Simulation summary

DD-PBE0 on HSE06 geometries run on zinc blende GaAs, Ga_As-V_As pair, charge +2, spin 1/2, about Cs symmetry, nucleus: Ga with 3 As at 2.43 to 2.47 Å and 1 Ga at 2.46 Å, 2.46 Å from the atom with the most spin, mean of 2 alike (remark: probably depends on the cell's size; the isotropic part lacks core polarization) finished: Fermi contact term for ⁶⁹Ga = 237 MHz, dipolar hyperfine coupling T(⁶⁹Ga) (A∥ = A_iso + 2T) = 37.1 MHz
DD-PBE0 on HSE06 geometries run on wurtzite GaN, Al_Ga-Mg_Ga pair, charge 0, spin 1/2, about C1 symmetry, nucleus: Ga with 4 N at 1.91 to 1.96 Å, 1.91 Å from the atom with the most spin, the lower in isotropic coupling's size of 2 such (remark: may not be the lowest state of this charge; not fully relaxed; the cell is far too small for this state; the isotropic part lacks core polarization) finished: Fermi contact term for ⁶⁹Ga = -29.9 MHz, dipolar hyperfine coupling T(⁶⁹Ga) (A∥ = A_iso + 2T) = 1.10 MHz
HSE06 run on β-Ga2O3, C_O-Mg_Ga pair, charge +2, spin 1/2, on the O site with 3 Ga at a mean 1.91 Å and the Ga site with 6 O at a mean 2.00 Å, about C1 symmetry, nucleus: Ga with 4 O at 1.79 to 1.94 Å, 2.67 Å from the atom with the most spin (remark: the isotropic part lacks core polarization) finished: Fermi contact term for ⁶⁹Ga = 77.4 MHz, dipolar hyperfine coupling T(⁶⁹Ga) (A∥ = A_iso + 2T) = 4.67 MHz